{"compound": "monoclinic HfO2", "space_group": "P21/c", "system": "S on O's site, on the O site with 3 Hf neighbours at a mean 2.08 Å, net spin 1 μB at charge +3 and 0 μB at charge +2", "method": "HISS", "remark": "it has rearranged away from the named sites; one charge is never the lowest (negative U); such values missed their lab check", "vertical emission energy if radiative (electron capture at charge +3) [eV]": 3.55}
{"compound": "α-quartz O2Si", "system": "cadmium-for-silicon substitution (Cd_{Si}), total magnetic moment 4 μB for q = +2 and 3 μB for q = +1, metastable configuration at q = +1", "method": "r2SCAN meta-GGA", "remark": "the same atoms are lower as another defect; the spin is unsure; one charge would lose its carrier to a band; such energies were too low in their lab check", "vertical emission energy if radiative (electron capture at charge +2) [eV]": 6.59}
{"compound": "Si", "system": "arsenic interstitial defect (As_{i}), spin magnetic moments of 0 and 1 μB in charge states +3 and +2, respectively", "method": "DD-r2SCAN", "remark": "the same atoms are lower as another defect; it has rearranged away from the named sites; one charge is never the lowest (negative U); such values missed their lab check", "vertical emission energy if radiative (electron capture at charge +3) [eV]": 0.72, "vertical photoionization energy (hole release from charge +3) [eV]": 0.43}
{"compound": "beta-N4Si3", "system": "iridium-for-silicon substitution (Ir_{Si}), spin magnetic moments of 1 and 2 μB in charge states 0 and -1, respectively", "method": "r2SCAN meta-GGA", "remark": "the spin is unsure; such energies were too low in their lab check", "vertical emission energy if radiative (electron capture at charge 0) [eV]": 2.05, "vertical photoionization energy (electron release from charge -1) [eV]": 3.42, "vertical emission energy if radiative (hole capture at charge -1) [eV]": 1.57, "vertical photoionization energy (hole release from charge 0) [eV]": 2.94}
{"compound": "wurtzite GaN", "space_group": "P63mc", "system": "Rh on Ga's site, net spin 1 μB at charge +1 and 2 μB at charge 0", "method": "HISS", "remark": "such values missed their lab check", "vertical emission energy if radiative (electron capture at charge +1) [eV]": 1.81, "vertical photoionization energy (electron release from charge 0) [eV]": 3.17, "vertical emission energy if radiative (hole capture at charge 0) [eV]": 0.88, "vertical photoionization energy (hole release from charge +1) [eV]": 2.25}